Relaxed structures from a DFT study of Ca on Ga's site in GaAl3P4 (P-43m)

They can include metastable forms and reference structures, such as a clean host or a free molecule. Learned potentials proposed many of the starting structures, and made any amorphous part.

A periodic cell (Al18CaGa5P24, charge -1), relaxed in r2SCAN with forces of up to 0.10 eV/Å left:
48
Lattice="-5.4726 -5.4726 5.4726 -5.4726 5.4726 5.4726 -5.4726 0 -10.9453" pbc="T T T"
P -6.813 1.335 -6.874
Ga -5.445 0.008 -5.514
Al -8.17 2.684 -5.498
Al -8.164 -2.686 -5.45
P -6.787 -1.324 -4.108
P -9.579 1.367 -4.107
P -9.382 -3.909 -3.911
Al -13.648 -0.034 -2.752
Al -2.772 0.022 -2.788
Al -10.922 -2.686 -2.698
Al -5.468 -2.731 -2.732
Al -8.208 0.004 -2.75
Al -10.965 2.683 -2.694
P -4.085 -1.377 -1.386
P -6.841 1.377 -1.391
P -9.56 4.085 -1.38
P -6.818 -4.089 -1.328
P -9.578 -1.314 -1.33
P -12.321 1.333 -1.32
Ga -5.46 0.006 -0.056
Al -8.206 -2.71 -0.003
Ga -10.955 0.003 0.048
Al -8.207 2.727 -0.003
P -9.596 -4.087 1.322
P -6.836 -1.311 1.322
P -4.093 1.335 1.315
P -12.33 -1.378 1.378
P -9.576 1.376 1.382
P -6.853 4.086 1.371
Al -10.947 -2.73 2.724
Al -5.494 -2.687 2.689
Al -8.207 0.005 2.742
Al -2.768 -0.033 2.748
Al -5.451 2.684 2.69
Al -13.642 0.022 2.78
P -7.031 -3.911 3.904
P -3.944 3.912 3.94
P -4.122 -1.373 4.12
P -9.624 -1.327 4.101
P -6.837 1.365 4.103
Al -8.249 -2.688 5.443
Ca -5.474 -5.437 5.475
Ga -10.967 0.007 5.505
Ga -5.469 -0.01 5.469
Al -8.249 2.682 5.49
P -6.819 -1.371 6.817
P -9.602 1.332 6.868
P -7.007 3.905 7.004

A periodic cell (Al18CaGa5P24, charge +1, atomic moments summing to 1 μB), relaxed in r2SCAN:
48
Lattice="-5.4726 -5.4726 5.4726 -5.4726 5.4726 5.4726 -5.4726 0 -10.9453" pbc="T T T"
P -6.833 1.325 -6.852
P -9.595 -1.385 -6.819
Ca -10.903 -5.25 -5.489
Al -8.116 -2.671 -5.501
Ga -5.448 -0.015 -5.509
Al -8.195 2.689 -5.482
P -6.795 -1.333 -4.088
P -9.582 1.356 -4.107
P -9.266 -3.817 -3.789
Al -2.809 -0.062 -2.816
Al -13.651 -0.034 -2.763
Al -10.98 -2.673 -2.652
Al -8.213 0.007 -2.747
Al -10.961 2.696 -2.723
Al -5.487 2.723 -2.74
P -4.098 -1.398 -1.37
P -12.316 1.324 -1.353
P -6.844 1.359 -1.377
P -9.573 4.066 -1.37
P -6.812 -4.092 -1.331
P -9.566 -1.326 -1.331
Al -8.209 -2.731 -0.003
Ga -10.958 0.001 0.041
Ga -5.461 -0.005 -0.048
Al -8.21 2.707 -0.002
P -9.605 -4.09 1.328
P -6.854 -1.331 1.333
P -4.105 1.318 1.347
P -12.322 -1.394 1.365
P -9.578 1.361 1.376
P -6.848 4.069 1.364
Al -5.438 -2.678 2.654
Al -8.209 0.007 2.744
Al -2.756 -0.043 2.743
Al -10.935 2.725 2.736
Al -5.473 2.685 2.708
Al -13.609 -0.062 2.817
P -7.141 -3.834 3.803
P -3.973 3.949 3.961
P -9.623 -1.338 4.082
P -6.84 1.355 4.106
Al -8.301 -2.677 5.496
Ga -10.963 -0.018 5.503
Ga -5.47 0.004 5.467
Al -8.219 2.698 5.485
P -6.814 -1.388 6.807
P -9.585 1.329 6.846
P -6.943 3.981 6.941

A periodic cell (Al18CaGa5P24, charge +3, atomic moments summing to 1 μB), relaxed in r2SCAN:
48
Lattice="-5.4726 -5.4726 5.4726 -5.4726 5.4726 5.4726 -5.4726 0 -10.9453" pbc="T T T"
P -6.814 1.341 -6.877
Al -8.128 -2.649 -5.502
Ga -5.433 0.014 -5.492
Al -8.152 2.682 -5.454
Ca -10.879 5.444 -5.325
P -6.79 -1.31 -4.098
P -9.576 1.37 -4.119
P -9.264 -3.803 -3.798
Al -8.195 0.024 -2.758
Al -2.78 -0.022 -2.804
Al -5.469 2.726 -2.752
Al -10.973 -2.642 -2.674
Al -10.891 2.664 -2.674
P -4.108 -1.361 -1.388
P -9.548 -1.303 -1.35
P -6.837 1.381 -1.379
P -9.572 4.104 -1.372
P -6.804 -4.053 -1.342
P -12.329 1.34 -1.344
Al -8.203 -2.708 -0.008
Ga -10.927 0.002 0.042
Ga -5.49 -0.013 -0.05
Al -8.21 2.716 -0.016
P -9.586 -4.068 1.323
P -4.104 1.334 1.322
P -6.863 4.095 1.344
P -12.309 -1.367 1.359
P -6.858 -1.331 1.352
P -9.576 1.385 1.363
Al -5.471 -2.694 2.689
Al -8.216 0.013 2.731
Al -10.935 2.746 2.718
Al -5.529 2.674 2.655
Al -13.599 -0.046 2.808
Al -2.826 0.023 2.794
P -3.885 3.862 3.848
P -7.02 -3.949 3.92
P -4.154 -1.381 4.143
P -9.605 -1.341 4.068
P -6.848 1.364 4.097
Al -8.295 2.665 5.407
Al -8.266 -2.693 5.46
Ga -10.975 -0.042 5.458
Ga -5.488 0.036 5.474
P -6.83 -1.377 6.802
P -9.63 1.337 6.833
P -7.13 3.807 7.108
Al -8.168 0.033 8.142

A periodic cell (Al18CaGa5P24, atomic moments summing to 0.5 μB), relaxed in r2SCAN:
48
Lattice="-5.4726 -5.4726 5.4726 -5.4726 5.4726 5.4726 -5.4726 0 -10.9453" pbc="T T T"
P -6.805 1.321 -6.884
Al -8.166 -2.678 -5.457
Ga -5.443 -0.002 -5.5
Al -8.128 2.649 -5.454
P -6.799 -1.325 -4.105
P -9.584 1.366 -4.105
P -9.39 -3.92 -3.922
Al -13.605 0.038 -2.803
Al -2.777 0.026 -2.778
Al -10.928 -2.691 -2.702
Al -5.476 -2.73 -2.733
Al -8.205 0.007 -2.742
Al -10.967 2.707 -2.705
P -4.091 -1.375 -1.387
P -6.841 1.384 -1.39
P -9.564 4.089 -1.381
P -6.823 -4.088 -1.334
P -9.578 -1.321 -1.341
P -12.314 1.349 -1.322
Ca -16.257 -0.052 -0.115
Ga -5.478 -0.005 -0.061
Al -8.21 -2.715 -0.004
Ga -10.941 0.005 0.036
Al -8.211 2.728 -0.007
P -9.596 -4.086 1.327
P -6.846 -1.318 1.326
P -4.086 1.328 1.301
P -12.319 -1.369 1.374
P -9.578 1.383 1.379
P -6.863 4.102 1.365
Al -5.512 2.647 2.642
Al -10.941 -2.731 2.727
Al -5.505 -2.684 2.696
Al -8.217 0.006 2.732
Al -2.754 -0.032 2.725
Al -13.64 0.011 2.783
P -3.796 3.778 3.778
P -6.989 -3.955 3.942
P -4.116 -1.372 4.109
P -9.613 -1.331 4.099
P -6.854 1.369 4.107
Al -8.239 -2.702 5.433
Ga -5.459 0.011 5.448
Ga -10.963 -0.001 5.491
Al -8.248 2.71 5.493
P -6.809 -1.379 6.799
P -9.615 1.351 6.857
P -6.953 3.96 6.95

A periodic cell (Al18CaGa5P24, charge +2, atomic moments summing to 1.5 μB), relaxed in r2SCAN:
48
Lattice="-5.4726 -5.4726 5.4726 -5.4726 5.4726 5.4726 -5.4726 0 -10.9453" pbc="T T T"
P -6.788 1.342 -6.862
P -9.604 -1.365 -6.801
Al -8.164 -2.683 -5.465
Ga -10.944 0.041 -5.472
Ga -5.439 -0.009 -5.471
Al -8.116 2.674 -5.436
P -6.812 -1.329 -4.096
P -9.567 1.38 -4.108
P -9.42 -3.949 -3.954
P -12.594 3.812 -3.81
Al -13.605 0.044 -2.796
Al -2.79 -0.005 -2.799
Al -10.935 -2.68 -2.707
Al -5.472 -2.729 -2.747
Al -8.194 0.018 -2.741
Al -10.882 2.674 -2.649
P -14.765 -1.648 -1.648
P -4.103 -1.362 -1.382
P -9.56 -1.321 -1.359
P -6.837 1.386 -1.373
P -9.554 4.113 -1.361
P -6.824 -4.062 -1.346
P -12.315 1.349 -1.321
Al -8.207 -2.705 -0.007
Ga -10.918 -0.008 0.041
Ga -5.488 -0.006 -0.047
Al -8.203 2.732 -0.001
P -9.594 -4.061 1.333
P -4.091 1.341 1.319
P -12.306 -1.357 1.379
P -6.854 -1.321 1.351
P -9.572 1.39 1.371
P -6.849 4.112 1.362
Al -10.943 -2.728 2.739
Al -5.461 -2.665 2.693
Al -8.216 0.022 2.736
Al -5.513 2.675 2.653
Al -13.635 0.003 2.779
Al -2.804 0.042 2.804
P -7.04 -3.898 3.903
P -9.607 -1.321 4.089
P -6.842 1.382 4.106
Al -8.294 2.671 5.434
Ca -5.513 5.315 5.439
Al -8.26 -2.663 5.472
Ga -10.981 -0.001 5.461
P -6.808 -1.364 6.808
P -9.623 1.338 6.86

A periodic cell (Al18CaGa5P24, atomic moments summing to 0.5 μB), relaxed in r2SCAN:
48
Lattice="-5.4726 -5.4726 5.4726 -5.4726 5.4726 5.4726 -5.4726 0 -10.9453" pbc="T T T"
Al -8.192 -0.048 -8.196
P -9.226 3.749 -7.144
P -6.77 1.299 -6.857
P -9.555 -1.384 -6.81
Ga -10.896 0.002 -5.475
Ga -5.422 -0.035 -5.478
Al -8.153 -2.71 -5.416
Al -8.09 2.631 -5.427
P -12.25 -1.39 -4.125
P -6.785 -1.344 -4.077
P -9.553 1.358 -4.079
P -9.426 -3.996 -3.966
P -12.382 3.966 -3.989
Al -13.571 0.021 -2.777
Al -2.779 0.005 -2.758
Al -10.891 -2.729 -2.698
Al -8.184 -0.007 -2.715
Al -10.937 2.703 -2.686
P -4.076 -1.392 -1.351
P -6.824 1.376 -1.364
P -9.528 4.073 -1.355
P -6.817 -4.095 -1.317
P -9.557 -1.348 -1.329
P -12.287 1.342 -1.303
Al -8.194 -2.726 0.023
Ga -10.919 -0.018 0.049
Ga -5.457 -0.008 -0.038
Al -8.191 2.713 0.03
P -9.587 -4.098 1.349
P -6.823 -1.327 1.349
P -4.067 1.314 1.337
P -12.297 -1.377 1.404
P -9.565 1.364 1.405
P -6.839 4.094 1.402
Al -5.465 -2.679 2.712
Al -5.489 2.631 2.675
Al -10.923 -2.74 2.757
Al -13.638 0.014 2.789
Al -8.195 -0.004 2.756
Al -10.931 2.729 2.764
P -7.036 -3.895 3.918
P -9.603 -1.327 4.126
P -6.833 1.354 4.138
Al -8.243 -2.69 5.482
Ga -10.96 0.002 5.511
Al -8.221 2.699 5.531
P -9.593 1.331 6.887
Ca -10.836 -0.056 10.716

A periodic cell (Al36CaGa11P48, charge -1), relaxed in r2SCAN:
96
Lattice="5.4726 10.9453 5.4726 5.4726 5.4726 -10.9453 -5.4726 10.9453 -5.4726" pbc="T T T"
P 1.37 15.042 -12.319
P 4.129 17.785 -12.287
Al 2.73 13.671 -10.948
Ga -0.005 16.405 -10.95
Al 2.737 19.153 -10.941
P 4.103 9.569 -9.579
P 1.373 12.301 -9.576
P -1.368 15.032 -9.572
P 4.109 15.029 -9.584
P 1.37 17.775 -9.581
P 4.102 20.522 -9.573
Al 5.495 8.247 -8.17
Al 2.738 10.93 -8.21
Al 0.001 13.657 -8.209
Al 5.475 13.666 -8.205
Al 2.745 16.4 -8.223
Al -0.001 19.137 -8.211
Al 5.474 19.146 -8.216
Al 2.728 21.874 -8.197
Al 8.2 21.885 -8.215
Al 5.447 24.578 -8.165
P 4.104 6.833 -6.855
P 1.384 15.025 -6.863
P 4.107 17.772 -6.856
P 6.815 20.544 -6.853
P 1.371 9.56 -6.843
P 6.837 9.611 -6.797
P -1.38 12.306 -6.842
P 4.099 12.302 -6.841
P 6.843 15.034 -6.843
P 1.363 20.501 -6.837
P 4.088 23.223 -6.803
Al 2.735 8.184 -5.475
Ca -5.455 10.919 -5.461
Ga -0.002 10.935 -5.477
Al -2.695 13.718 -5.45
Al 2.735 13.663 -5.474
Ga 0.036 16.406 -5.5
Ga 5.48 16.408 -5.474
Al 2.755 19.144 -5.479
Al 8.179 19.18 -5.499
Ga 5.475 21.88 -5.475
Al 2.725 24.607 -5.461
Ga 5.444 10.934 -5.438
Al 8.162 13.628 -5.447
P 1.368 6.832 -4.101
P -1.372 9.571 -4.105
P 4.082 9.55 -4.093
P 1.366 12.303 -4.099
P 6.798 12.276 -4.08
P 4.108 15.03 -4.113
P -1.323 15.084 -4.108
P 1.392 17.75 -4.146
P 6.858 17.774 -4.108
P 4.146 20.503 -4.131
P -3.923 12.496 -3.924
P 9.396 14.855 -3.928
Al 0.025 19.102 -2.783
Al 2.775 21.85 -2.773
Al 2.733 5.457 -2.736
Al -0.004 8.199 -2.741
Al 2.725 10.927 -2.728
Al -2.701 10.96 -2.702
Al 0.003 13.679 -2.734
Al 5.464 13.672 -2.719
Al -2.729 16.411 -2.729
Al 2.748 16.402 -2.746
Al 8.171 16.376 -2.698
Al 5.483 19.132 -2.746
P 1.545 20.329 -1.549
P 1.368 4.094 -1.369
P -1.376 6.838 -1.375
P 4.106 6.827 -1.375
P 1.361 9.559 -1.365
P 4.09 12.3 -1.365
P 1.37 15.052 -1.373
P -1.369 17.79 -1.37
P 4.139 17.751 -1.384
P 6.811 15.032 -1.328
Ga -0.002 5.467 -0.003
Al 2.741 8.194 -0.002
Ga 0.001 10.939 0.002
Ga 5.471 10.934 0.007
Al 2.73 13.677 -0.002
Ga 0 16.42 0.002
Ga 5.468 16.41 0.002
Al 2.78 19.107 -0.025
P 1.348 12.305 1.344
P 4.09 15.075 1.342
P 1.373 6.831 1.37
P 4.101 9.561 1.369
P 6.836 12.3 1.385
P 1.369 17.794 1.368
Al 2.706 10.951 2.706
Al 5.446 13.711 2.704
P 3.937 12.47 3.935

A periodic cell (Al36CaGa11P48, atomic moments summing to 0.5 μB), relaxed in r2SCAN:
96
Lattice="5.4726 10.9453 5.4726 5.4726 5.4726 -10.9453 -5.4726 10.9453 -5.4726" pbc="T T T"
Al 2.761 16.442 -13.646
P 1.369 15.046 -12.32
P 4.097 23.26 -12.313
Ga 0.02 10.951 -10.964
Al 2.736 13.682 -10.95
Ga -0.004 16.411 -10.952
Al 2.735 19.155 -10.946
P 4.106 9.577 -9.582
P 1.375 12.311 -9.583
P -1.371 15.042 -9.577
P 4.109 15.04 -9.582
P 1.369 17.78 -9.585
P 4.102 20.526 -9.58
P 6.835 23.266 -9.573
Al -2.661 10.978 -8.291
Al 0.024 8.2 -8.221
Al 5.484 8.239 -8.183
Al 2.739 10.937 -8.217
Al 8.204 10.938 -8.208
Al -0.001 13.668 -8.22
Al 5.474 13.675 -8.208
Al 2.74 16.409 -8.226
Al 8.18 16.437 -8.229
Al -0.003 19.141 -8.22
Al 5.476 19.154 -8.222
Al 2.729 21.881 -8.208
Al 5.445 24.598 -8.171
P 4.105 6.84 -6.851
P 1.381 15.029 -6.868
P 4.108 17.781 -6.862
P 6.833 20.53 -6.853
P 1.372 9.571 -6.844
P 6.834 9.602 -6.811
P -1.375 12.32 -6.834
P 4.101 12.306 -6.849
P 6.84 15.044 -6.845
P 1.36 20.511 -6.848
P 4.091 23.228 -6.816
Ga 0.01 5.457 -5.463
Al -2.648 8.124 -5.451
Al 2.734 8.19 -5.478
Ga 0.004 10.939 -5.478
Ga 5.45 10.94 -5.454
Al 8.16 13.646 -5.452
Al 2.734 13.665 -5.482
Ga 0.016 16.403 -5.513
Ga 5.474 16.416 -5.478
Al 2.748 19.153 -5.499
Al 8.2 19.171 -5.492
Al 2.733 24.619 -5.471
Al -2.71 13.724 -5.446
P 1.4 17.746 -4.16
P 1.366 6.837 -4.101
P -1.369 9.582 -4.101
P 4.089 9.557 -4.105
P 1.367 12.31 -4.103
P 6.803 12.285 -4.089
P 4.108 15.03 -4.119
P -1.33 15.086 -4.109
P 6.854 17.779 -4.115
P 4.149 20.502 -4.146
P -3.958 12.464 -3.959
P 9.422 14.895 -3.962
Al 2.746 16.393 -2.75
Al -0.031 19.071 -2.826
Al 2.732 5.462 -2.738
Al 0 8.203 -2.737
Al 2.73 10.93 -2.74
Al 0.001 13.682 -2.739
Al 5.463 13.674 -2.726
Al 8.182 16.404 -2.71
P 1.696 20.189 -1.702
P 1.368 4.1 -1.372
P -1.375 6.843 -1.376
P 4.103 6.836 -1.379
P 1.364 9.57 -1.37
P 4.09 12.303 -1.37
P 1.37 15.052 -1.374
P 4.156 17.739 -1.401
P -1.344 12.318 -1.347
P 6.823 15.035 -1.349
Ca 0.147 21.738 -0.095
Ga 0 5.471 -0.006
Al 2.731 8.197 -0.008
Ga 0.002 10.943 0.001
Ga 5.472 10.939 -0.005
Al 2.732 13.678 -0.004
Ga 0.002 16.417 -0.002
P 1.352 12.31 1.345
P 4.093 15.068 1.345
P 1.37 6.836 1.368
P 4.093 9.574 1.359
P 6.827 12.319 1.371
Al 5.439 13.711 2.719
Al 2.736 16.416 2.733
P 3.986 12.423 3.98

A periodic cell (Al18CaGa5P24, charge +1, net moment 2 μB), relaxed in HSE06 with forces of up to 0.10 eV/Å left:
48
Lattice="-5.4726 -5.4726 5.4726 -5.4726 5.4726 5.4726 -5.4726 0 -10.9453" pbc="T T T"
P -9.597 -1.382 -6.816
P -6.838 1.311 -6.847
Ca -10.914 -5.216 -5.489
Al -8.11 -2.677 -5.518
Ga -5.443 -0.016 -5.505
Al -8.203 2.696 -5.495
P -6.801 -1.342 -4.092
P -9.579 1.364 -4.11
P -9.263 -3.806 -3.784
Al -2.806 -0.075 -2.815
Al -13.649 -0.044 -2.752
Al -8.215 0.008 -2.752
Al -10.967 2.699 -2.734
Al -5.482 2.723 -2.74
Al -10.999 -2.676 -2.647
P -4.094 -1.408 -1.368
P -12.301 1.315 -1.352
P -6.846 1.36 -1.385
P -9.578 4.059 -1.374
P -6.827 -4.092 -1.34
P -9.567 -1.334 -1.341
Ga -5.465 -0.01 -0.055
Al -8.211 -2.73 0
Ga -10.949 -0.007 0.05
Al -8.21 2.706 -0.003
P -9.594 -4.095 1.338
P -6.852 -1.339 1.341
P -4.117 1.312 1.348
P -12.324 -1.405 1.364
P -9.572 1.363 1.382
P -6.842 4.062 1.365
Al -5.416 -2.68 2.645
Al -8.207 0.005 2.748
Al -2.757 -0.048 2.737
Al -10.938 2.723 2.736
Al -5.463 2.692 2.722
Al -13.611 -0.073 2.812
P -7.15 -3.815 3.789
P -4.002 3.986 3.992
P -9.618 -1.343 4.09
P -6.843 1.361 4.105
Al -8.307 -2.68 5.513
Ga -10.972 -0.014 5.499
Ga -5.47 0.011 5.466
Al -8.209 2.702 5.494
P -6.813 -1.384 6.803
P -9.575 1.313 6.841
P -6.92 4.009 6.921

A periodic cell (Al18CaGa5P24, net moment 1 μB), relaxed in HSE06 with forces of up to 0.12 eV/Å left:
48
Lattice="-5.4726 -5.4726 5.4726 -5.4726 5.4726 5.4726 -5.4726 0 -10.9453" pbc="T T T"
P -6.807 1.326 -6.896
Al -8.174 -2.677 -5.451
Ga -5.436 0.007 -5.501
Al -8.116 2.639 -5.438
P -6.799 -1.317 -4.115
P -9.591 1.375 -4.097
P -9.418 -3.945 -3.958
Al -2.773 0.033 -2.767
Al -13.593 0.056 -2.813
Al -10.914 -2.695 -2.709
Al -5.48 -2.72 -2.734
Al -8.209 0.005 -2.747
Al -10.982 2.71 -2.703
P -4.086 -1.377 -1.384
P -6.852 1.392 -1.396
P -9.569 4.09 -1.391
P -6.819 -4.088 -1.334
P -9.579 -1.318 -1.338
P -12.313 1.346 -1.307
Ca -16.249 -0.076 -0.129
Ga -5.478 0.003 -0.069
Al -8.204 -2.71 -0.006
Ga -10.938 0.004 0.05
Al -8.222 2.732 -0.007
P -9.587 -4.081 1.328
P -6.836 -1.314 1.324
P -4.084 1.329 1.31
P -12.328 -1.363 1.388
P -9.576 1.388 1.392
P -6.872 4.102 1.369
Al -5.527 2.642 2.637
Al -10.94 -2.732 2.726
Al -5.508 -2.688 2.7
Al -8.212 0.002 2.732
Al -2.755 -0.045 2.727
Al -13.653 0.03 2.781
P -3.768 3.756 3.757
P -6.966 -3.973 3.963
P -4.125 -1.37 4.113
P -9.613 -1.331 4.098
P -6.855 1.368 4.113
Al -8.24 -2.709 5.427
Ga -10.967 -0.003 5.491
Ga -5.463 0.008 5.459
Al -8.242 2.714 5.499
P -6.817 -1.391 6.805
P -9.618 1.351 6.853
P -6.936 3.978 6.932

A periodic cell (Al18CaGa5P24, charge -1), relaxed in HSE06 with forces of up to 0.10 eV/Å left:
48
Lattice="-5.4726 -5.4726 5.4726 -5.4726 5.4726 5.4726 -5.4726 0 -10.9453" pbc="T T T"
P -6.813 1.328 -6.873
P -9.598 -1.368 -6.817
Ca -10.945 -5.438 -5.471
Al -8.167 -2.694 -5.453
Ga -5.438 0.002 -5.517
Al -8.174 2.687 -5.506
P -6.797 -1.32 -4.117
P -9.57 1.369 -4.107
P -9.399 -3.922 -3.927
P -12.462 3.926 -3.948
Al -13.646 -0.03 -2.753
Al -2.771 0.026 -2.78
Al -10.926 -2.691 -2.701
Al -5.479 -2.722 -2.732
Al -8.211 0.002 -2.744
Al -10.967 2.678 -2.699
P -4.077 -1.388 -1.386
P -6.841 1.386 -1.399
P -9.558 4.08 -1.392
P -6.821 -4.088 -1.327
P -9.588 -1.317 -1.329
P -12.315 1.326 -1.315
Ga -5.461 0.004 -0.07
Al -8.207 -2.705 -0.003
Al -8.209 2.729 -0.004
Ga -10.95 0.004 0.062
P -9.594 -4.087 1.321
P -6.824 -1.315 1.32
P -4.098 1.328 1.31
P -12.335 -1.384 1.379
P -9.572 1.386 1.395
P -6.86 4.08 1.384
Al -10.938 -2.723 2.724
Al -5.488 -2.69 2.695
Al -8.202 0 2.737
Al -2.772 -0.033 2.747
Al -5.447 2.683 2.692
Al -13.643 0.025 2.774
P -7.012 -3.923 3.92
P -3.955 3.931 3.946
P -9.618 -1.322 4.108
P -6.845 1.372 4.098
Al -8.247 -2.694 5.444
Ga -10.977 -0.001 5.509
Ga -5.475 0.003 5.47
Al -8.241 2.685 5.502
P -6.82 -1.37 6.814
P -9.607 1.327 6.864

A periodic cell (Al18CaGa5P24, net moment 1 μB), relaxed in HSE06:
48
Lattice="-5.4726 -5.4726 5.4726 -5.4726 5.4726 5.4726 -5.4726 0 -10.9453" pbc="T T T"
Al -8.205 -0.047 -8.177
P -9.45 3.962 -6.952
P -9.568 -1.375 -6.79
P -6.805 1.334 -6.847
Ga -10.928 0.005 -5.459
Ga -5.44 -0.022 -5.505
Al -8.178 2.694 -5.485
Al -8.152 -2.727 -5.429
P -12.266 -1.378 -4.111
P -6.791 -1.339 -4.098
P -9.555 1.361 -4.091
P -9.441 -3.986 -3.971
P -12.413 3.956 -3.972
Al -2.813 -0.065 -2.822
Al -10.901 -2.722 -2.694
Al -13.629 -0.044 -2.723
Al -8.199 -0.008 -2.737
Al -10.943 2.686 -2.699
P -4.079 -1.408 -1.355
P -6.832 1.372 -1.381
P -9.545 4.074 -1.374
P -6.827 -4.096 -1.337
P -9.576 -1.329 -1.334
P -12.296 1.329 -1.318
Ga -5.452 0.001 -0.054
Al -8.201 -2.713 -0.013
Al -8.201 2.717 0.004
Ga -10.943 -0.01 0.057
P -9.587 -4.078 1.332
P -6.832 -1.33 1.34
P -4.089 1.307 1.348
P -12.326 -1.388 1.386
P -9.566 1.376 1.393
P -6.825 4.064 1.382
Al -10.949 -2.73 2.733
Al -5.389 -2.651 2.658
Al -8.196 0.014 2.746
Al -10.943 2.731 2.745
Al -5.429 2.68 2.727
Al -13.657 0.008 2.764
P -7.191 -3.746 3.739
P -9.609 -1.329 4.101
P -6.83 1.358 4.113
Ca -5.61 -5.324 5.334
Al -8.291 -2.65 5.531
Ga -10.978 0.005 5.501
Al -8.208 2.681 5.517
P -9.577 1.304 6.863

A periodic cell (Al18CaGa5P24, charge +2, net moment 3 μB), relaxed in HSE06:
48
Lattice="-5.4726 -5.4726 5.4726 -5.4726 5.4726 5.4726 -5.4726 0 -10.9453" pbc="T T T"
Al -8.275 0.045 -8.136
P -6.793 1.349 -6.857
P -9.596 -1.37 -6.805
Al -8.158 -2.683 -5.468
Ga -10.943 0.027 -5.47
Ga -5.436 -0.006 -5.472
Al -8.119 2.677 -5.426
P -6.812 -1.327 -4.098
P -9.569 1.374 -4.109
P -9.432 -3.951 -3.967
P -12.59 3.815 -3.813
Al -13.603 0.049 -2.797
Al -2.787 -0.013 -2.796
Al -10.938 -2.681 -2.704
Al -5.479 -2.73 -2.745
Al -8.198 0.014 -2.739
Al -10.873 2.676 -2.651
P -14.769 -1.646 -1.646
P -6.833 -4.069 -1.35
P -4.106 -1.364 -1.382
P -9.566 -1.325 -1.355
P -6.84 1.39 -1.384
P -9.547 4.112 -1.36
P -12.311 1.354 -1.329
Ga -5.489 0.003 -0.052
Al -8.205 -2.705 -0.007
Ga -10.919 0 0.044
Al -8.204 2.724 0
P -9.584 -4.064 1.337
P -4.095 1.341 1.329
P -12.303 -1.357 1.382
P -6.848 -1.323 1.35
P -9.572 1.392 1.381
P -6.853 4.11 1.357
Al -10.936 -2.728 2.738
Al -5.451 -2.664 2.689
Al -8.212 0.021 2.734
Al -5.523 2.676 2.653
Al -13.642 0.002 2.77
P -7.043 -3.889 3.904
P -9.603 -1.321 4.09
P -6.837 1.374 4.107
Al -8.289 2.67 5.426
Ca -5.516 5.32 5.436
Al -8.269 -2.661 5.483
Ga -10.98 0.002 5.464
P -6.813 -1.37 6.814
P -9.615 1.342 6.857

A periodic cell (Al18CaGa5P24, charge +1, net moment 2 μB), relaxed in DD-RSH-CAM:
48
Lattice="-5.4726 -5.4726 5.4726 -5.4726 5.4726 5.4726 -5.4726 0 -10.9453" pbc="T T T"
P -6.848 1.322 -6.853
P -9.592 -1.392 -6.821
Ca -10.922 -5.179 -5.49
Al -8.106 -2.676 -5.519
Ga -5.449 -0.014 -5.51
Al -8.208 2.699 -5.491
P -6.801 -1.346 -4.086
P -9.579 1.362 -4.107
P -9.254 -3.806 -3.779
Al -13.655 -0.051 -2.752
Al -2.812 -0.081 -2.818
Al -8.218 0.004 -2.753
Al -10.964 2.702 -2.736
Al -5.486 2.717 -2.739
Al -10.996 -2.677 -2.645
P -4.096 -1.41 -1.367
P -12.311 1.321 -1.365
P -6.852 1.356 -1.386
P -9.574 4.056 -1.373
P -6.823 -4.095 -1.343
P -9.562 -1.34 -1.339
Al -8.21 -2.74 -0.002
Ga -10.952 -0.001 0.043
Ga -5.463 -0.004 -0.048
Al -8.209 2.703 -0.002
P -9.596 -4.096 1.34
P -6.857 -1.344 1.339
P -12.321 -1.407 1.363
P -4.106 1.318 1.359
P -9.566 1.359 1.384
P -6.844 4.06 1.366
Al -5.418 -2.679 2.643
Al -2.752 -0.054 2.737
Al -10.934 2.718 2.735
Al -5.46 2.697 2.724
Al -13.606 -0.08 2.814
Al -8.203 0.003 2.75
P -7.162 -3.811 3.779
P -4.013 3.995 4.007
P -9.619 -1.346 4.082
P -6.839 1.362 4.103
Al -8.311 -2.677 5.513
Ga -10.965 -0.011 5.503
Ga -5.47 0.003 5.467
Al -8.204 2.703 5.49
P -6.818 -1.395 6.809
P -9.567 1.324 6.848
P -6.913 4.013 6.912

A periodic cell (Al18CaGa5P24, net moment 1 μB), relaxed in DD-RSH-CAM:
48
Lattice="-5.4726 -5.4726 5.4726 -5.4726 5.4726 5.4726 -5.4726 0 -10.9453" pbc="T T T"
P -6.809 1.33 -6.89
Ga -5.437 0.003 -5.493
Al -8.176 -2.68 -5.443
Al -8.118 2.637 -5.432
P -6.805 -1.321 -4.101
P -9.591 1.375 -4.093
P -9.429 -3.952 -3.962
Al -2.772 0.036 -2.769
Al -13.592 0.058 -2.814
Al -10.918 -2.697 -2.711
Al -5.477 -2.723 -2.733
Al -8.21 0.009 -2.74
Al -10.978 2.717 -2.703
P -4.087 -1.374 -1.389
P -6.849 1.393 -1.392
P -9.564 4.093 -1.389
P -6.823 -4.083 -1.337
P -9.576 -1.327 -1.344
P -12.32 1.358 -1.317
Ca -16.235 -0.103 -0.147
Ga -5.48 -0.002 -0.061
Al -8.206 -2.711 -0.004
Ga -10.941 0.005 0.038
Al -8.219 2.734 -0.008
P -9.589 -4.074 1.335
P -6.848 -1.319 1.336
P -4.082 1.335 1.312
P -12.33 -1.363 1.385
P -9.576 1.389 1.386
P -6.871 4.104 1.367
Al -5.535 2.639 2.635
Al -10.945 -2.728 2.728
Al -5.509 -2.686 2.705
Al -8.218 0.007 2.734
Al -2.753 -0.039 2.726
Al -13.654 0.033 2.778
P -3.76 3.741 3.743
P -6.962 -3.977 3.968
P -4.111 -1.377 4.106
P -9.606 -1.339 4.096
P -6.863 1.373 4.112
Al -8.233 -2.708 5.431
Ga -5.456 0.008 5.448
Ga -10.961 0 5.488
Al -8.249 2.718 5.498
P -6.814 -1.385 6.807
P -9.614 1.357 6.862
P -6.939 3.977 6.932
